DFT-HSE06 run on Rb2SiSb2 (space group Ibam) finished: calculated bandgap = 1.16 eV
DFT-r2SCAN run on Zr2CN (space group P63/mmc) finished: incompressibility = 234 GPa
HSE06 with spin-orbit coupling where it matters, averaged at 300 K, over all directions run on Ag2MgSn2Cl8 (space group P-1) finished: average effective mass of holes with the HSE06 hybrid functional = 1.45 m₀
r2SCAN+rVV10 run on Cs2LiAlAs2 (space group Cmce) finished: incompressibility = 25 GPa
RPBE run on RhTi3V4S14 (space group P3), (0001) facet finished: RPBE ΔE_ads(*H) = 0.02 eV
r2SCAN+U+rVV10 run on PbCu2O4 (space group I41/a) finished: calculated minimum direct band gap = 0.23 eV
DFT-r2SCAN run on NbPd17Au7Zn11Al12 (space group P3m1) finished: calculated bandgap = 0.00 eV
DFT-r2SCAN run on MgWO4·H2O (space group P-1) finished: calculated bandgap = 5.48 eV
DFT-r2SCAN run on HfNi3 (space group Pm-3m), (110) surface, no spin finished: vacuum work function = 4.31 eV
r2SCAN+rVV10 run on CsRbAg2PdTe3 (space group Pbcm) finished: calculated bandgap = 0.00 eV
DFT-r2SCAN run on Mg2Ni3Si (space group P4132) finished: incompressibility = 139 GPa
DFT-r2SCAN run on LuHf2Pt3SnGeBi (space group C2221) finished: shear elastic modulus = 61 GPa, elastic modulus = 158 GPa
r2SCAN+rVV10 run on In2Te5(I) finished: total magnetic moment per atom = 0.00 μB per atom
r2SCAN+rVV10 run on Cs7Sc15S24 (space group P-31m) finished: E_f = -2.07 eV atom⁻¹
DFT-r2SCAN run on MgHfO3 (space group R-3) finished: incompressibility = 161 GPa
the study of a defect (r2SCAN, along one configuration coordinate) run on AgInGeS4 (space group I-4), Ga-on-Ge substitution (GaGe) finished: room-temperature linewidth of the acceptor emission band = 0.28 eV, defect Huang-Rhys factor S = 9.3
DFT-r2SCAN run on Li4Ca4Si2S5 (space group P-3m1), (01-15) facet finished: surface formation energy = 0.62 J/m2
DFT-r2SCAN run on CoIrP (space group F-43m) finished: density = 12.24 g cm⁻³, energy relative to competing phases = -8 meV atom⁻¹, cohesive energy per atom = 5.55 eV atom⁻¹, D(E_F) = 0.35 per eV per atom
DFT-r2SCAN run on MnTa3O6 (space group C2/m) finished: total magnetic moment per atom = 0.00 μB per atom
DFT-HSE06 run on Ba6Bi4O (space group P4/mnc) finished: calculated bandgap = 0.27 eV
r2SCAN+rVV10 run on KNa5(C2O4)3 (space group P-1), (13-1) facet finished: surface formation energy = 0.35 J/m2
DFT-r2SCAN run on Hf3TiO8 (space group P-1) finished: volume per atom = 11.1 Å3/atom
rev-vdW-DF2 run on TaTe2 (space group C2/m) finished: density = 9.16 g cm⁻³, energy relative to competing phases = 17 meV atom⁻¹, D(E_F) = 0.48 per eV per atom; vs observed: TaTe2 (monoclinic, C2/m): density = 9.4 g/cm³ (298 K)
DFT-r2SCAN run on Ti8ON4 (space group P-4m2) finished: E_f = -1.70 eV atom⁻¹